Simulation summary

a-InGaZnO (In:Ga:Zn = 2:2:1), O atom (neighbours Ga at 1.88 Å (which has 4 O), Zn at 1.96 Å (4 O), In at 2.06 Å (6 O)), defect-free, quenched sample 4, 1 eV broadening, energy scale calibrated to ZnO's measured peak by r²SCAN with a full core hole (remark: not checked against measurements; a learned potential made the glass) -> peak cross-section of the O K-edge absorption (1st of 3 peaks) 0.93 Mb, peak cross-section of the O K-edge absorption (2nd of 3 peaks) 0.84 Mb, peak cross-section of the O K-edge absorption (3rd of 3 peaks) 0.37 Mb
low-density a-InGaZnO$_4$ (ρ = 5.53 g/cm³), O atom (neighbours Ga at 1.84 Å (which has 3 O), Zn at 1.95 Å (4 O), In at 2.16 Å (6 O); 3.06 Å from the defect) at an O vacancy (charge 0; the missing O was bonded to 1 In, 2 Ga and 1 Zn; nearest metals Ga at 1.7 Å, Zn at 1.8 Å, In at 2.4 Å, Ga at 2.5 Å and Ga at 3.4 Å), 1 eV broadening, energy scale calibrated to ZnO's measured peak by r²SCAN with a full core hole (remark: not checked against measurements; a learned potential made the glass) -> peak cross-section of the O K-edge absorption (1st of 4 peaks) 0.68 Mb, peak cross-section of the O K-edge absorption (2nd of 4 peaks) 0.79 Mb, peak cross-section of the O K-edge absorption (3rd of 4 peaks) 0.77 Mb, peak cross-section of the O K-edge absorption (4th of 4 peaks) 0.57 Mb
amorphous In-Ga-Zn oxide (In:Ga:Zn = 1:1:4), O atom (neighbours Ga at 1.81 Å (which has 4 O), Zn at 1.86 Å (4 O), Zn at 2.03 Å (5 O)), defect-free, quenched sample 1, 1 eV broadening, energy scale calibrated to ZnO's measured peak by r²SCAN with a full core hole (remark: not checked against measurements; a learned potential made the glass) -> peak cross-section of the O K-edge absorption (1st of 4 peaks) 1.18 Mb, peak cross-section of the O K-edge absorption (2nd of 4 peaks) 0.72 Mb, peak cross-section of the O K-edge absorption (3rd of 4 peaks) 0.41 Mb, peak cross-section of the O K-edge absorption (4th of 4 peaks) 0.45 Mb
a-InGaZnO (In:Ga:Zn = 1:3:6), O atom (neighbours Ga at 1.90 Å (which has 4 O), Zn at 1.92 Å (4 O), Zn at 2.03 Å (4 O), Zn at 2.09 Å (5 O)), defect-free, quenched sample 3, 1 eV broadening, energy scale calibrated to ZnO's measured peak by r²SCAN with half a core hole (remark: not checked against measurements; a learned potential made the glass) -> peak cross-section of the O K-edge absorption (1st of 3 peaks) 1.04 Mb, peak cross-section of the O K-edge absorption (2nd of 3 peaks) 0.97 Mb, peak cross-section of the O K-edge absorption (3rd of 3 peaks) 0.98 Mb
amorphous Ga2O3, O atom (neighbours Ga at 1.82 Å (which has 4 O), Ga at 1.87 Å (5 O), Ga at 1.94 Å (5 O); 3.14 Å from the defect) at an O vacancy (charge +2; the missing O was bonded to 3 Ga; nearest metals Ga at 1.8 Å, Ga at 2.2 Å, Ga at 2.4 Å, Ga at 2.4 Å and Ga at 3.2 Å), 1 eV broadening, energy scale calibrated to ZnO's measured peak by r²SCAN with half a core hole (remark: not checked against measurements; a learned potential made the glass; includes a lasting rearrangement of the glass) -> peak cross-section of the O K-edge absorption (1st of 3 peaks) 1.12 Mb, peak cross-section of the O K-edge absorption (2nd of 3 peaks) 0.70 Mb, peak cross-section of the O K-edge absorption (3rd of 3 peaks) 0.64 Mb
a-InGaZnO (In:Ga:Zn = 2:1:1), O atom (neighbours Ga at 1.84 Å (which has 3 O), In at 2.13 Å (6 O), In at 2.15 Å (6 O); 3.07 Å from the defect) at an O vacancy (charge 0; the missing O was bonded to 1 In, 1 Ga and 1 Zn; nearest metals Zn at 1.5 Å, Ga at 1.7 Å, In at 2.1 Å, Ga at 2.9 Å and Zn at 3.5 Å), 1 eV broadening, energy scale calibrated to ZnO's measured peak by r²SCAN with a full core hole (remark: not checked against measurements; a learned potential made the glass) -> peak cross-section of the O K-edge absorption (1st of 4 peaks) 0.98 Mb, peak cross-section of the O K-edge absorption (2nd of 4 peaks) 0.70 Mb, peak cross-section of the O K-edge absorption (3rd of 4 peaks) 0.79 Mb, peak cross-section of the O K-edge absorption (4th of 4 peaks) 0.46 Mb
a-InGaZnO (In:Ga:Zn = 1:2:1), O atom (neighbours Ga at 1.93 Å (which has 4 O), Ga at 2.02 Å (4 O), Zn at 2.07 Å (5 O), In at 2.30 Å (5 O); 2.9 Å from the defect) at an O vacancy (charge +2; the missing O was bonded to 2 Ga and 1 Zn; nearest metals Zn at 2.2 Å, Ga at 2.3 Å, Ga at 2.6 Å, Zn at 3.3 Å and Zn at 3.5 Å), 1 eV broadening, energy scale calibrated to ZnO's measured peak by r²SCAN with half a core hole (remark: not checked against measurements; a learned potential made the glass) -> peak cross-section of the O K-edge absorption (1st of 3 peaks) 1.13 Mb, peak cross-section of the O K-edge absorption (2nd of 3 peaks) 0.97 Mb, peak cross-section of the O K-edge absorption (3rd of 3 peaks) 0.89 Mb
amorphous In-Ga-Zn oxide (In:Ga:Zn = 3:1:1), O atom (neighbours Ga at 1.85 Å (which has 4 O), In at 2.15 Å (6 O), In at 2.18 Å (6 O); 3.21 Å from the defect) at an O vacancy (charge 0; the missing O was bonded to 2 In and 1 Ga; nearest metals Ga at 1.6 Å, In at 1.9 Å, In at 2.6 Å, In at 3.5 Å and In at 3.7 Å), 1 eV broadening, energy scale calibrated to ZnO's measured peak by r²SCAN with a full core hole (remark: not checked against measurements; a learned potential made the glass; it may ionize in a larger cell) -> peak cross-section of the O K-edge absorption (1st of 3 peaks) 1.31 Mb, peak cross-section of the O K-edge absorption (2nd of 3 peaks) 0.68 Mb, peak cross-section of the O K-edge absorption (3rd of 3 peaks) 0.64 Mb
amorphous In$_2$O$_3$, O atom (of a hydroxyl; neighbours In at 2.14 Å (which has 5 O), In at 2.25 Å (6 O); H at 0.989 Å; 0.99 Å from the defect) at interstitial H (charge +1; as a hydroxyl; nearest metals In at 2.7 Å, In at 2.7 Å, In at 2.8 Å, In at 3.1 Å and In at 3.3 Å), 1 eV broadening, energy scale calibrated to ZnO's measured peak by LAK with a full core hole on r²SCAN geometries (remark: not checked against measurements; a learned potential made the glass; includes a lasting rearrangement of the glass) -> peak cross-section of the O K-edge absorption (1st of 2 peaks) 0.77 Mb, peak cross-section of the O K-edge absorption (2nd of 2 peaks) 1.47 Mb
a-InGaZnO (In:Ga:Zn = 1:1:2), O atom (of a hydroxyl; neighbours Zn at 1.97 Å (which has 4 O), In at 2.13 Å (6 O); H at 0.986 Å; 0.99 Å from the defect) at interstitial H (charge +1; as a hydroxyl; nearest metals Zn at 2.6 Å, In at 2.6 Å, In at 2.8 Å, Zn at 2.8 Å and Ga at 3.0 Å), 1 eV broadening, energy scale calibrated to ZnO's measured peak by r²SCAN with a full core hole (remark: not checked against measurements; a learned potential made the glass) -> peak cross-section of the O K-edge absorption (1st of 3 peaks) 0.96 Mb, peak cross-section of the O K-edge absorption (2nd of 3 peaks) 1.33 Mb, peak cross-section of the O K-edge absorption (3rd of 3 peaks) 0.40 Mb
a-InGaZnO (In:Ga:Zn = 4:1:1), O atom (neighbours Ga at 1.79 Å (which has 4 O), In at 2.09 Å (5 O), In at 2.10 Å (6 O)), defect-free, quenched sample 2, 1 eV broadening, energy scale calibrated to ZnO's measured peak by r²SCAN with a full core hole (remark: not checked against measurements; a learned potential made the glass) -> peak cross-section of the O K-edge absorption (1st of 3 peaks) 1.11 Mb, peak cross-section of the O K-edge absorption (2nd of 3 peaks) 0.61 Mb, peak cross-section of the O K-edge absorption (3rd of 3 peaks) 0.47 Mb
amorphous In-Zn oxide (In:Zn = 1:3), O atom (of a hydroxyl; neighbours Zn at 1.98 Å (which has 4 O), Zn at 2.09 Å (4 O), Zn at 2.13 Å (5 O); H at 1.026 Å; 1.03 Å from the defect) at interstitial H (charge +1; as a hydroxyl; nearest metals Zn at 2.3 Å, Zn at 2.3 Å, Zn at 2.5 Å, Zn at 2.5 Å and In at 2.6 Å), 1 eV broadening, energy scale calibrated to ZnO's measured peak by r²SCAN with half a core hole (remark: not checked against measurements; a learned potential made the glass) -> peak cross-section of the O K-edge absorption (1st of 2 peaks) 1.49 Mb, peak cross-section of the O K-edge absorption (2nd of 2 peaks) 0.39 Mb
a-InGaZnO (In:Ga:Zn = 5:1:3), O atom (neighbours In at 2.13 Å (which has 6 O), In at 2.16 Å (5 O), In at 2.27 Å (5 O), In at 2.28 Å (6 O)), defect-free, quenched sample 4, 1 eV broadening, energy scale calibrated to ZnO's measured peak by r²SCAN with a full core hole (remark: not checked against measurements; a learned potential made the glass) -> peak cross-section of the O K-edge absorption (1st of 2 peaks) 1.31 Mb, peak cross-section of the O K-edge absorption (2nd of 2 peaks) 0.83 Mb
amorphous In-Zn oxide (In:Zn = 1:1), O atom (neighbours Zn at 1.93 Å (which has 4 O), Zn at 1.94 Å (4 O), Zn at 1.97 Å (4 O)), defect-free, quenched sample 1, 1 eV broadening, energy scale calibrated to ZnO's measured peak by r²SCAN with half a core hole (remark: not checked against measurements; a learned potential made the glass) -> peak cross-section of the O K-edge absorption (1st of 3 peaks) 1.14 Mb, peak cross-section of the O K-edge absorption (2nd of 3 peaks) 0.75 Mb, peak cross-section of the O K-edge absorption (3rd of 3 peaks) 0.62 Mb
amorphous In-Ga-O with In:Ga = 3:1, O atom (neighbours Ga at 1.90 Å (which has 4 O), In at 2.24 Å (5 O), In at 2.24 Å (6 O), In at 2.30 Å (6 O)), defect-free, quenched sample 2, 1 eV broadening, energy scale calibrated to ZnO's measured peak by r²SCAN with half a core hole (remark: not checked against measurements; a learned potential made the glass) -> peak cross-section of the O K-edge absorption (1st of 2 peaks) 1.39 Mb, peak cross-section of the O K-edge absorption (2nd of 2 peaks) 0.94 Mb
a-InGaZnO (In:Ga:Zn = 3:1:2), O atom (neighbours Ga at 1.83 Å (which has 4 O), Ga at 2.02 Å (4 O), Zn at 2.12 Å (4 O), In at 2.14 Å (5 O); 1.69 Å from the defect) at an O vacancy (charge +2; the missing O was bonded to 1 In, 1 Ga and 2 Zn; nearest metals Ga at 1.9 Å, In at 2.4 Å, Zn at 2.4 Å, Zn at 2.9 Å and Zn at 3.0 Å), 1 eV broadening, energy scale calibrated to ZnO's measured peak by r²SCAN with a full core hole (remark: not checked against measurements; a learned potential made the glass; includes a lasting rearrangement of the glass) -> peak cross-section of the O K-edge absorption (1st of 3 peaks) 1.08 Mb, peak cross-section of the O K-edge absorption (2nd of 3 peaks) 0.84 Mb, peak cross-section of the O K-edge absorption (3rd of 3 peaks) 0.39 Mb